Calculated properties

With r²SCAN+rVV10, we obtain for BiSe2 in C2/m an elastic constant (C44) of 6.2 GPa, an elastic constant (C55) of 22.7 GPa, an elastic constant (C66) of 10.0 GPa, an elastic constant (C15) of -3.5 GPa, an elastic constant (C25) of -1.6 GPa and an elastic constant (C35) of 2.8 GPa.